Crystal	System	Functional	Remark	Result
near-interfacial V_O in an amorphous ZrO₂/Al₂O₃ bilayer, both layers amorphous	in the amorphous Al₂O₃, 5.2 Å away from interface 1	HSE06	one site in one model; a metastable level; a nearby site is lower; a lower state of another sort isn't counted; a lower structure may be missing; this method missed its lab check	transition level above valence band of amorphous ZrO2 (+2/+1) 2.80 eV
near-interfacial V_O in an amorphous ZrO₂/SiO₂ bilayer, both layers amorphous	a-ZrO₂ side, 0.6 Å from interface 2, local coordination 1 Si + 2 Zr	TASK	one site in one model; the glass itself may hold the carrier; includes a wider rearrangement of the stack; not converged with the cell's size; the same calculation in HSE06 missed its lab check	transition level above valence band of amorphous ZrO2 (0/-1) 4.37 eV; transition level above valence band of amorphous ZrO2 (-1/-2) 4.20 eV